single Mo adatom at a close-packed step on Mo(110) by transition-state theory on RPBE with r²SCAN+rVV10's prefactor (remark: the same calculation in r2SCAN+rVV10 missed its lab check on barriers) → rate per path of hopping on the terrace (25 °C) 130 s⁻¹, rate per path of hopping on the terrace (100 °C) 14000 s⁻¹, rate per path of hopping on the terrace (250 °C) 3.1e+06 s⁻¹, rate per path of hopping on the terrace (400 °C) 6.1e+07 s⁻¹